| formula | symmetry | functional | calculated band-gap energy [eV] |
|---|---|---|---|
| trigonal CsK2At3 | P-3m1 | HSE06 hybrid DFT | 3.95 |
| tetragonal Pd9ZnIn2 | P4/mmm | r2SCAN meta-GGA | 0.00 |
| rhombohedral Li3LaTe3 | R-3 | r2SCAN+rVV10 | 2.27 |
| LiTl3Mo2O8 | P63mc | r2SCAN meta-GGA | 3.97 |